RuPd2NiGe2(001) surface in P-4m2, slab thickness = 19.5 Å | LDA | electronic density of states near the Fermi level (within about 0.2 eV): 0.922 states/eV per atom
ZrSeTe in P3m1, sheet, 3 layers | PBE+D3(BJ) | electronic density of states near the Fermi level (within about 0.2 eV): 0.252 states/eV per atom
Lu (lutetium) in P63/mmc | GGA-PBEsol | electronic density of states near the Fermi level (within about 0.2 eV): 1.638 states/eV per atom | average v_F: 3.048 10⁵ m/s
Ti2GaSi in Pmc21 | GGA-PBE | electronic density of states near the Fermi level (within about 0.2 eV): 0.687 states/eV per atom
NiCuSe2S2 in P2/m | GGA-PBEsol | electronic density of states near the Fermi level (within about 0.2 eV): 0.543 states/eV per atom
HfTaSi(110) surface in Fmmm, slab thickness = 4.5 Å | WC | electronic density of states near the Fermi level (within about 0.2 eV): 0.748 states/eV per atom
NiSbS in P213, (001) surface, 5.9 Å film | GGA-PBE | electronic density of states near the Fermi level (within about 0.2 eV): 0.628 states/eV per atom
Ag2NiSn(100) surface in P4/nmm, slab thickness = 4.2 Å | GGA-PBEsol (remark: doubtful) | electronic density of states near the Fermi level (within about 0.2 eV): 0.714 states/eV per atom
AgAs2(001) surface in Pnnm, slab thickness = 11.3 Å | GGA-PBE | electronic density of states near the Fermi level (within about 0.2 eV): 0.332 states/eV per atom
TaMoN(100) surface in P4/nmm, slab thickness = 6.1 Å | r²SCAN | electronic density of states near the Fermi level (within about 0.2 eV): 0.621 states/eV per atom
HgIn2, (100)-oriented film, slab thickness of about 9 Å | vdW-DF-cx (remark: doubtful) | electronic density of states near the Fermi level (within about 0.2 eV): 0.456 states/eV per atom
Ga2Al3 in Immm | LDA | electronic density of states near the Fermi level (within about 0.2 eV): 0.394 states/eV per atom
RuNiAl2(110) surface in P4/mmm, slab thickness = 10.5 Å | GGA-PBE | electronic density of states near the Fermi level (within about 0.2 eV): 0.516 states/eV per atom
W3Mo2(010) surface in Fmmm, slab thickness = 6.8 Å | GGA-PBEsol | electronic density of states near the Fermi level (within about 0.2 eV): 0.914 states/eV per atom
CrAsBr in P3m1 | LDA (remark: doubtful) | electronic density of states near the Fermi level (within about 0.2 eV): 0.241 states/eV per atom | DOS spin polarization near E_F: 43.46 %
tetragonal CuZr2(001) surface, slab thickness = 22.1 Å | r²SCAN | electronic density of states near the Fermi level (within about 0.2 eV): 1.085 states/eV per atom
HfTiH4 in R-3m | GGA-PBE | electronic density of states near the Fermi level (within about 0.2 eV): 0.384 states/eV per atom | C11: 176.9 GPa | C12: 143.4 GPa | C13: 108.3 GPa | C33: 210.6 GPa | C44: -1.27 GPa
Si2CGe(11-20) surface in R3m, slab thickness = 8.3 Å | revPBE+D3(BJ) | electronic density of states near the Fermi level (within about 0.2 eV): 0.286 states/eV per atom
TaW2Ge2Si4 in Cm | r²SCAN | electronic density of states near the Fermi level (within about 0.2 eV): 0.266 states/eV per atom
IrNiSi2(010) surface in Pmc21, slab thickness = 17.9 Å | GGA-PBE | electronic density of states near the Fermi level (within about 0.2 eV): 0.330 states/eV per atom
epsilon-tantalum nitride(10-10) surface in P-62m, slab thickness = 11.9 Å | revPBE | electronic density of states near the Fermi level (within about 0.2 eV): 0.327 states/eV per atom
orthorhombic nickel monosilicide(110) surface in Pnma, slab thickness = 7.0 Å | vdW-DF2 | electronic density of states near the Fermi level (within about 0.2 eV): 0.392 states/eV per atom
L12 TiPt3 in Pm-3m | GGA-PBE (remark: doubtful) | electronic density of states near the Fermi level (within about 0.2 eV): 0.390 states/eV per atom
rock-salt TiN in Fm-3m, (001) surface, 12.6 Å film | LDA | electronic density of states near the Fermi level (within about 0.2 eV): 0.342 states/eV per atom
HfCuGe(001) surface in I4/mmm, slab thickness = 13.3 Å | GGA-PBEsol | electronic density of states near the Fermi level (within about 0.2 eV): 0.441 states/eV per atom
Hg2PBr in R3m, ultrathin sheet, 1 monolayer | PBE+D3(BJ) | electronic density of states near the Fermi level (within about 0.2 eV): 0.118 states/eV per atom
Ge7C in Cm | r²SCAN | electronic density of states near the Fermi level (within about 0.2 eV): 0.059 states/eV per atom
AgAl3(001) surface in C2/m, slab thickness = 9.6 Å | GGA-PBE | electronic density of states near the Fermi level (within about 0.2 eV): 0.359 states/eV per atom
TaW(100) surface in Cmmm, slab thickness = 8.1 Å | vdW-DF | electronic density of states near the Fermi level (within about 0.2 eV): 1.039 states/eV per atom
PtSeTe in P3m1 | GGA-PBEsol | electronic density of states near the Fermi level (within about 0.2 eV): 0.339 states/eV per atom | average v_F: 5.210 10⁵ m/s
Ag2Cu2Al in R3m | GGA-PBEsol | electronic density of states near the Fermi level (within about 0.2 eV): 0.297 states/eV per atom
LuH2 (lutetium dihydride), (111)-oriented film, slab thickness of about 14 Å | GGA-PBEsol | electronic density of states near the Fermi level (within about 0.2 eV): 0.163 states/eV per atom